{"compound": "Ta₂O₅", "space_group": "Cmmm, #65", "system": "neutral vacancy on the O sublattice (V_O) (site 1 of 3), 28-atom cell", "method": "DFT-r2SCAN", "avg. 1NN radial relaxation around the defect (+ outward, − inward) [Å]": 0.043, "maximum host-atom displacement [Å]": 0.213}
{"compound": "ZnMgO₂", "space_group": "R3̄m, #166", "method": "MACE-MPA-0+D3(BJ) (machine-learned potential)", "average volume per atom [Å³/atom]": 9.6}
{"compound": "CrB-type CaSi(0 0 1) slab", "space_group": "Cmcm, #63", "system": "7.7 Å film", "method": "MACE-MPA-0 (machine-learned potential)", "surface energy σ [J/m²]": 0.83}
{"compound": "In2AlP2As", "space_group": "P3m1", "system": "(11-20) surface, 8.3 Å film", "method": "PET-OMat-S (machine-learned potential)", "surface energy σ [J/m²]": 0.61}